Calculated properties

Crystal & Space group & Case & Functional & Remark & Result \\
\hline
La$_2$Pd$_2$PAsO$_2$ & P4mm, no. 99 & - & optPBE-vdW & - & N(E) within ~0.2 eV of E$_F$ 0.414 states/eV per atom \\
In2Ga4AsP3BiSb & C2 & - & PET-OMAD-S (machine-learned potential) & - & modulus of rigidity (Hill average) 25.53 GPa; Young's modulus E in the Hill approximation 66.83 GPa; highest Γ-point phonon frequency of the simulation cell 326.2 cm-1; ΔE$_{mix}$ vs. C2 In$_2$Ga$_4$AsP$_3$Sb$_2$ and C2 In$_2$Ga$_4$AsP$_3$Bi$_2$ 2.760 meV/atom; ν$_H$ 0.309; longitudinal sound speed in the polycrystalline material 4.088 km/s \\
Cs2KSc3Te6 & C2/m & - & PET-MAD-S 1.6 (machine-learned potential) & without LO-TO splitting & top zone-centre optical mode 245 cm-1 \\
NbMnRuIr & F-43m, no. 216 & (111) plane strained biaxially by -0.5% & hybrid DFT (HSE06) & - & N(E) within ~0.2 eV of E$_F$ 0.118 states/eV per atom; near-E$_F$ spin polarization -15.05 %; maximum local spin moment 4.274 μ_B; E$_{strained}$ − E$_{unstrained}$ 1.109 meV/atom; mean biaxial stress (tension positive) -2.390 GPa \\
D019 Ti3In & P63/mmc & - & PET-OMAD-S (machine-learned potential) & - & lowest q = 0 optical phonon frequency ν$_{opt}$ (minus sign if imaginary) 44.69 cm-1 \\
NbCo$_5$ & F-43m, no. 216 & at a pressure of 6 GPa & PET-OMat-S (machine-learned potential) & without LO-TO splitting & top zone-centre optical mode 404 cm-1 \\
Ir$_7$Al & Fm-3m, no. 225 & - & PET-MAD-S 1.6 (machine-learned potential) & - & mean atomic volume 14.1 Å3/atom \\
Si$_5$C & P3m1, no. 156 & - & LAK & - & formation enthalpy 0.29 eV/atom \\
MgSe & R3m, no. 160 & +1.6% [1-100] uniaxial strain & PET-MAD-S 1.6+D3(BJ) (machine-learned potential) & - & lowest q = 0 optical phonon frequency ν$_{opt}$ (minus sign if imaginary) 50.66 cm-1; directionally averaged lattice thermal conductivity κ$_L$ at 300 K 16.94 W/m·K; lattice thermal conductivity perpendicular to the c axis at 300 K 18.05 W/m·K; κ$_L$ along the c axis at 300 K 14.72 W/m·K; average κ$_L$ at 300 K (isotopically pure) 18.48 W/m·K \\
Cu$_2$InAlS$_4$ & I-42m, no. 121 & - & HSE12s & - & mean atomic volume 20.0 Å3/atom \\
V$_3$Mo & P4/mmm, no. 123 & - & DFT-PBEsol & - & C44 15.85 GPa; Drude plasma energy ħω_p averaged over directions 7.497 eV; in-plane Drude plasma frequency 7.393 eV; intraband plasma frequency ω$_p$ (E ∥ c) 7.702 eV; bulk resistivity × MFP, directional mean 4.263 10⁻¹⁶ Ω m²; basal-plane resistivity scaling figure of merit (ρ$_{0λ}$) 4.360 10⁻¹⁶ Ω m² \\
Sr$_2$Se$_3$ & I4$_1$md, no. 109 & - & PET-OMat-S (machine-learned potential) & without LO-TO splitting & top zone-centre optical mode 232 cm-1 \\